Calculated properties

orthorhombic Al2 Nb1 O8 P1 [Cmmm] | PBEsol | lowest zone-centre optic mode frequency (negative when imaginary) -197.8 cm^-1
antiperovskite Sc3InN [Pm-3m], -1.2% uniaxial strain along [110] | optB88-vdW (remark: without LO-TO splitting) | highest Γ-point phonon frequency 480 cm^-1
monoclinic O1 Rb2 S2 Zn2 [C2/m] | r2SCAN+rVV10 (remark: doubtful: it includes the strain energy of another functional's geometry) | E_f -1.39 eV/atom
hexagonal C2 N3 Zr5 [P-6m2] | HSE06 | calculated electronic band gap 0.00 eV